DFT results

## In2Ga2AsP3 (Pm)
r²SCAN results
heat of formation: -0.42 eV per atom

## MgPb<sub>3</sub>O<sub>4</sub> (P-43m, #215)
GAM results
heat of formation: -1.10 eV per atom

## Li<sub>4</sub>OCl<sub>2</sub> (I4/mmm, #139)
GGA-PBEsol results
heat of formation: -1.88 eV per atom

## AuAgIn (F-43m, #216)
PET-OMat-S (machine-learned potential) results
heat of formation: -0.10 eV per atom

## MgInAlSe<sub>3</sub>S (P1, #1)
PET-OMAD-S (machine-learned potential) results
heat of formation: -0.87 eV per atom

## RuPd<sub>2</sub>NiGe<sub>2</sub> (P-4m2, #115)
GGA-PBEsol results
heat of formation: -0.33 eV per atom

## Ba<sub>2</sub>ZnAsSb (P2<sub>1</sub>/m, #11)
rev-vdW-DF2 results
heat of formation: -0.92 eV per atom

## Y<sub>6</sub>Hg<sub>2</sub>AlIn<sub>3</sub> (I4mm, #107)
GGA-PBEsol results
heat of formation: -0.55 eV per atom

## hexagonal cesium iridium sulfide CsIrS₂ (P6₃/mmc)
GGA-PBEsol results
heat of formation: -0.75 eV per atom

## Mg<sub>2</sub>TeSe (P4/nmm, #129), superlattice with a 2 + 2 repeat
WC results
remark: doubtful: it includes the strain energy of another functional's geometry
heat of formation: -1.02 eV per atom

## γ-InSe
PET-MAD-S 1.6 (machine-learned potential) results
remark: doubtful: it includes the strain energy of another functional's geometry
heat of formation: -0.68 eV per atom
experiment: formation enthalpy -118 kJ/mol (rhombohedral, 298 K)

## BaScMg (Imma)
GGA-PBEsol results
heat of formation: 0.14 eV per atom

## CsTlY<sub>2</sub>Se<sub>4</sub> (P-6m2, #187)
vdW-DF3-opt1 results
heat of formation: -1.63 eV per atom

## Y<sub>5</sub>AsSb<sub>4</sub> (I4/mmm, #139)
MS-PBEl results
remark: doubtful: it includes the strain energy of another functional's geometry
heat of formation: -1.27 eV per atom

## LiYPtPb (F-43m, #216)
r²SCAN results
heat of formation: -0.86 eV per atom

## Ti<sub>4</sub>TaCo<sub>3</sub> (P4/mmm, #123)
GGA-PBEsol results
heat of formation: -0.30 eV per atom

## Zr<sub>2</sub>RuHg (P4/mmm, #123)
optB86b-vdW results
heat of formation: -0.40 eV per atom

## In5N2P2As (R3m)
optB88-vdW results
remark: doubtful: it includes the strain energy of another functional's geometry
heat of formation: 0.03 eV per atom

## W<sub>2</sub>Al<sub>3</sub> (P4/m, #83)
PET-MAD-S 1.6 (machine-learned potential) results
heat of formation: -0.02 eV per atom

## ScCuRhSi<sub>2</sub> (I-4m2, #119)
r²SCAN results
heat of formation: -0.77 eV per atom

## Zn<sub>6</sub>S<sub>3</sub>SeTe<sub>2</sub> (P3m1, #156)
PET-OMAD-S (machine-learned potential) results
heat of formation: -0.60 eV per atom

## Ir<sub>4</sub>Cu (I4/m, #87)
PET-OMat-S (machine-learned potential) results
heat of formation: 0.06 eV per atom

## Hf3ZrC (Pm-3m)
HSE results
remark: doubtful: it includes the strain energy of another functional's geometry
heat of formation: -0.28 eV per atom

## Mg<sub>2</sub>GaPN<sub>4</sub> (Pmn2<sub>1</sub>, #31)
PET-MAD-S 1.6 (machine-learned potential) results
heat of formation: -1.00 eV per atom